DFT results

Experimentally, PbSe (Fm-3m) has a bulk modulus of 48.5 GPa. r2SCAN+rVV10 predicts that PbSe (No. 8) has a calculated hydrostatic deformation potential of the lowest direct gap (dE/d ln V) of 3.07 eV and a bulk modulus (K) of 30.4 GPa. r2SCAN+rVV10 predicts that As2BaSrZn (No. 36) has a calculated hydrostatic deformation potential of the lowest direct gap (dE/d ln V) of -2.48 eV and a bulk modulus (K) of 43.8 GPa. r2SCAN+U predicts that Ag2ZnNiF6 (P-1) has a calculated hydrostatic deformation potential of the lowest direct gap (dE/d ln V) of -0.03 eV, a logarithmic derivative of the magnetic moment with respect to volume of 0.00 and a bulk modulus (K) of 98.8 GPa. r²SCAN predicts that Ca2F8Zn (No. 2) has a calculated hydrostatic deformation potential of the lowest direct gap (dE/d ln V) of 2.88 eV, a logarithmic derivative of the magnetic moment with respect to volume of 0.07 and a bulk modulus (K) of 66.1 GPa. r²SCAN predicts that TlPt2Se3 (P-3m1) has a calculated hydrostatic deformation potential of the lowest direct gap (dE/d ln V) of 3.53 eV and a bulk modulus (K) of 22.4 GPa. r²SCAN gives H9Rb2Tc (No. 189) a calculated hydrostatic deformation potential of the lowest direct gap (dE/d ln V) of 0.95 eV and a bulk modulus (K) of 17.1 GPa. r²SCAN gives Bi3CuS5 (No. 12) a calculated hydrostatic deformation potential of the lowest direct gap (dE/d ln V) of -2.39 eV and a bulk modulus (K) of 35.5 GPa. r²SCAN predicts that Br2O6Sr (No. 9) has a calculated hydrostatic deformation potential of the lowest direct gap (dE/d ln V) of 2.04 eV and a bulk modulus (K) of 31.0 GPa. r2SCAN+rVV10 gives BaS4W (No. 88) a calculated hydrostatic deformation potential of the lowest direct gap (dE/d ln V) of 1.65 eV and a bulk modulus (K) of 36.0 GPa. r²SCAN gives K2O5Zr2 (No. 52) a calculated hydrostatic deformation potential of the lowest direct gap (dE/d ln V) of -1.51 eV and a bulk modulus (K) of 84.8 GPa. r2SCAN+rVV10 predicts that AuSbSe (No. 15) has a calculated hydrostatic deformation potential of the lowest direct gap (dE/d ln V) of 2.00 eV and a bulk modulus (K) of 38.4 GPa. r²SCAN gives FLa3Mo4O16 (No. 2) a calculated hydrostatic deformation potential of the lowest direct gap (dE/d ln V) of -0.18 eV and a bulk modulus (K) of 63.7 GPa. r2SCAN+rVV10 predicts that C6H6BFO2 (No. 14) has a calculated hydrostatic deformation potential of the lowest direct gap (dE/d ln V) of 1.37 eV and a bulk modulus (K) of 12.8 GPa. r²SCAN gives BCrNO (No. 26) a calculated hydrostatic deformation potential of the lowest direct gap (dE/d ln V) of -0.65 eV, a logarithmic derivative of the magnetic moment with respect to volume of 1.02 and a bulk modulus (K) of 179 GPa. r2SCAN+rVV10 gives CdCN3H6I3 (No. 9) a calculated hydrostatic deformation potential of the lowest direct gap (dE/d ln V) of 0.05 eV and a bulk modulus (K) of 11.1 GPa. r²SCAN predicts that La2Na2O10Ti3 (No. 139) has a calculated hydrostatic deformation potential of the lowest direct gap (dE/d ln V) of 0.52 eV and a bulk modulus (K) of 133 GPa.